Computed values

Task: estimate the r²SCAN result for Br migration by the interstitial mechanism in Al3Sc (Pm-3m) (at rest Br takes a site of Al and pushes that atom out, at the highest saddle for diffusion in three dimensions, Br next to 3 Al and 2 Sc, host Al displaced off the lattice sites).
Answer: minimum Br-Al distance 2.25 Å, minimum Br-Sc distance 2.51 Å and Br–vacancy distance (vacancy on the nearest ideal Al site) 1.41 Å